Task: estimate the r²SCAN result for Sr2YScS4 (P2/m).
Answer: imaginary part of the interband dielectric function at 3 eV 0.46 and imaginary part of the interband dielectric function at 5 eV 4.4

Q: What does r²SCAN give for V₄GaC₂Sb (P6̄m2, #187)?
A: The imaginary part of the interband dielectric function at 0.5 eV is 53, the imaginary part of the interband dielectric function at 0.75 eV is 57, the imaginary part of the interband dielectric function at 1 eV is 60, the imaginary part of the interband dielectric function at 1.25 eV is 34, the imaginary part of the interband dielectric function at 1.5 eV is 24 and the imaginary part of the interband dielectric function at 2 eV is 21.

Task: estimate the r²SCAN result for MgRh₅Zn₄ (P4/mmm, #123).
Answer: imaginary part of the interband dielectric function at 0.5 eV 49, imaginary part of the interband dielectric function at 0.75 eV 21, imaginary part of the interband dielectric function at 1 eV 16, imaginary part of the interband dielectric function at 1.25 eV 9.9, imaginary part of the interband dielectric function at 1.5 eV 8.0 and imaginary part of the interband dielectric function at 2 eV 9.6

Task: estimate the r²SCAN result for Zr₃Cu₃Al₂ (P6̄2m, #189).
Answer: imaginary part of the interband dielectric function at 3 eV 12 and imaginary part of the interband dielectric function at 5 eV 8.7

Q: What does r²SCAN give for Sc₃PtAg₂ (P4/mmm, #123)?
A: The imaginary part of the interband dielectric function at 3 eV is 6.4 and the imaginary part of the interband dielectric function at 5 eV is 8.8.

Q: What does r2SCAN+rVV10 give for Ca2BiAs2 (P4/mbm)?
A: The imaginary part of the interband dielectric function at 0.5 eV is 9.6, the imaginary part of the interband dielectric function at 0.75 eV is 27, the imaginary part of the interband dielectric function at 1 eV is 30, the imaginary part of the interband dielectric function at 1.25 eV is 38, the imaginary part of the interband dielectric function at 1.5 eV is 29 and the imaginary part of the interband dielectric function at 2 eV is 16.

Q: What does r²SCAN give for Mg₂PdCu (P4/mmm, #123)?
A: The imaginary part of the interband dielectric function at 3 eV is 6.4 and the imaginary part of the interband dielectric function at 5 eV is 3.6.

Q: What does r²SCAN give for Cu₄Au₅Ge (P4/mmm, #123)?
A: The imaginary part of the interband dielectric function at 0.5 eV is 105, the imaginary part of the interband dielectric function at 0.75 eV is 50, the imaginary part of the interband dielectric function at 1 eV is 27, the imaginary part of the interband dielectric function at 1.25 eV is 19, the imaginary part of the interband dielectric function at 1.5 eV is 15 and the imaginary part of the interband dielectric function at 2 eV is 11.

Q: What does r²SCAN give for Sc₂ZrAg₆ (C2/m, #12)?
A: The imaginary part of the interband dielectric function at 0.5 eV is 76, the imaginary part of the interband dielectric function at 0.75 eV is 39, the imaginary part of the interband dielectric function at 1 eV is 26, the imaginary part of the interband dielectric function at 1.25 eV is 25, the imaginary part of the interband dielectric function at 1.5 eV is 22 and the imaginary part of the interband dielectric function at 2 eV is 15.

Task: estimate the r²SCAN result for EuPt4In (F-43m).
Answer: imaginary part of the interband dielectric function at 3 eV 14 and imaginary part of the interband dielectric function at 5 eV 8.4

Task: estimate the r2SCAN+rVV10 result for La₂Fe₂I (P6₃/mmc, #194).
Answer: imaginary part of the interband dielectric function at 3 eV 11 and imaginary part of the interband dielectric function at 5 eV 5.9

Task: estimate the r²SCAN result for Bi2Ir2O7 (Fd-3m).
Answer: imaginary part of the interband dielectric function at 0.5 eV 12, imaginary part of the interband dielectric function at 0.75 eV 11, imaginary part of the interband dielectric function at 1 eV 7.1, imaginary part of the interband dielectric function at 1.25 eV 5.3, imaginary part of the interband dielectric function at 1.5 eV 5.6 and imaginary part of the interband dielectric function at 2 eV 1.4

Task: estimate the r²SCAN result for Pd8As (I4/mmm).
Answer: imaginary part of the interband dielectric function at 0.5 eV 118, imaginary part of the interband dielectric function at 0.75 eV 89, imaginary part of the interband dielectric function at 1 eV 62, imaginary part of the interband dielectric function at 1.25 eV 47, imaginary part of the interband dielectric function at 1.5 eV 35 and imaginary part of the interband dielectric function at 2 eV 20

Task: estimate the r²SCAN result for HfTiC₂ (R3̄m, #166).
Answer: imaginary part of the interband dielectric function at 0.5 eV 28, imaginary part of the interband dielectric function at 0.75 eV 32, imaginary part of the interband dielectric function at 1 eV 26, imaginary part of the interband dielectric function at 1.25 eV 21, imaginary part of the interband dielectric function at 1.5 eV 18 and imaginary part of the interband dielectric function at 2 eV 15

Q: What does r²SCAN give for AgZnGa₄ (P2/c, #13)?
A: The imaginary part of the interband dielectric function at 3 eV is 12 and the imaginary part of the interband dielectric function at 5 eV is 2.5.

Q: What does r2SCAN+rVV10 give for SrLaSe₂ (P4/mmm, #123)?
A: The imaginary part of the interband dielectric function at 3 eV is 0.32 and the imaginary part of the interband dielectric function at 5 eV is 7.9.

Q: What does r²SCAN give for Tm₄RhIn (F4̄3m, #216)?
A: The imaginary part of the interband dielectric function at 0.5 eV is 95, the imaginary part of the interband dielectric function at 0.75 eV is 44, the imaginary part of the interband dielectric function at 1 eV is 35, the imaginary part of the interband dielectric function at 1.25 eV is 33, the imaginary part of the interband dielectric function at 1.5 eV is 27 and the imaginary part of the interband dielectric function at 2 eV is 14.

Task: estimate the r2SCAN+rVV10 result for CaAgBi (Pnma, #62).
Answer: imaginary part of the interband dielectric function at 3 eV 20 and imaginary part of the interband dielectric function at 5 eV 6.1

Q: What does r²SCAN give for LaScRh (P4/nmm)?
A: The imaginary part of the interband dielectric function at 0.5 eV is 46, the imaginary part of the interband dielectric function at 0.75 eV is 29, the imaginary part of the interband dielectric function at 1 eV is 26, the imaginary part of the interband dielectric function at 1.25 eV is 17, the imaginary part of the interband dielectric function at 1.5 eV is 16 and the imaginary part of the interband dielectric function at 2 eV is 15.

Q: What does r²SCAN give for La₂Ni₄GeSi₃ (P4̄m2, #115)?
A: The imaginary part of the interband dielectric function at 0.5 eV is 64, the imaginary part of the interband dielectric function at 0.75 eV is 37, the imaginary part of the interband dielectric function at 1 eV is 27, the imaginary part of the interband dielectric function at 1.25 eV is 19, the imaginary part of the interband dielectric function at 1.5 eV is 13 and the imaginary part of the interband dielectric function at 2 eV is 12.

Task: estimate the r2SCAN+rVV10 result for CaLaY2As4 (P2/m).
Answer: imaginary part of the interband dielectric function at 0.5 eV 16, imaginary part of the interband dielectric function at 0.75 eV 18, imaginary part of the interband dielectric function at 1 eV 11, imaginary part of the interband dielectric function at 1.25 eV 10, imaginary part of the interband dielectric function at 1.5 eV 8.4 and imaginary part of the interband dielectric function at 2 eV 6.3

Q: What does r²SCAN give for NbIrZn (Cmcm, #63)?
A: The imaginary part of the interband dielectric function at 3 eV is 18 and the imaginary part of the interband dielectric function at 5 eV is 14.

Q: What does r²SCAN give for YSc₅As₆ (C2/m, #12)?
A: The imaginary part of the interband dielectric function at 3 eV is 12 and the imaginary part of the interband dielectric function at 5 eV is 7.8.

Task: estimate the r2SCAN+rVV10 result for Y₈Sn₃SbTe₄ (R3̄m, #166).
Answer: imaginary part of the interband dielectric function at 0.5 eV 1.7, imaginary part of the interband dielectric function at 0.75 eV 4.7, imaginary part of the interband dielectric function at 1 eV 8.3, imaginary part of the interband dielectric function at 1.25 eV 12, imaginary part of the interband dielectric function at 1.5 eV 13 and imaginary part of the interband dielectric function at 2 eV 11